We ran HSE06 on r²SCAN geometries on a Zn atom (bonded to 4 O; 3.88 Å from the defect) (the higher in coupling of 2 such) at an O vacancy (charge 0; the missing O was bonded to 4 Zn; nearest metals Zn at 1.5 Å, Zn at 1.5 Å, Zn at 1.9 Å, Zn at 2.4 Å and Zn at 3.4 Å) in amorphous Ga-Zn mixed oxide with a molar Ga-to-Zn ratio of 1:5 (remark: such values missed their lab check; a learned potential made the glass) and found that its quadrupole coupling C_Q of ⁶⁷Zn is 17.2 MHz. We ran DFT (r2SCAN) on a Zn atom (bonded to 4 O; 3.99 Å from the defect) at interstitial H (charge -1; as H on metal; nearest metals Zn at 1.6 Å, In at 1.9 Å, Zn at 2.2 Å, Zn at 3.1 Å and In at 3.2 Å) in amorphous In-Zn mixed oxide with a molar In-to-Zn ratio of 1:5 (remark: such values missed their lab check; a learned potential made the glass; usually not the lowest form at this charge; includes a lasting rearrangement of the glass) and found that its quadrupole coupling C_Q of ⁶⁷Zn is 23.2 MHz and its field-gradient asymmetry η is 0.58.